Calculated properties

Within r2SCAN+rVV10, a Bi monomer on bare RuO₂(110) (unreacted on the surface) (remark: this method missed its lab check; the slab's magnetism may be an artefact) is found to have an adatom binding energy Eb, free-atom reference (positive = bound) of 2.45 eV.

an isolated Zn atom adsorbed on the bare (101̄0) facet of wurtzite ZnO (unreacted on the surface) was studied in r2SCAN+rVV10 (remark: this method missed its lab check), where its adatom binding energy Eb, free-atom reference (positive = bound) equals 1.09 eV.

Within RPBE, a single Mn adatom on Mo(110) (unreacted with the surface) (remark: the same calculation in r2SCAN+rVV10 missed its lab check) is found to have an adatom binding energy Eb, free-atom reference (positive = bound) of 2.85 eV.

a single Mg adatom on bare rutile TiO2(110) (unreacted on the surface) was studied in HSE06+D3(BJ)//r2SCAN+rVV10 (remark: the same calculation in r2SCAN+rVV10 missed its lab check; the program warned about an electronic state; depends on the slab's thickness), where its adatom binding energy Eb, free-atom reference (positive = bound) equals 1.80 eV.

Within GGA-PBEsol, Zn on 1L 1T-PtSe₂ (one adsorbed atom) (unreacted on the surface) (remark: the same calculation in r2SCAN+rVV10 missed its lab check) is found to have an adatom binding energy Eb, free-atom reference (positive = bound) of 0.37 eV.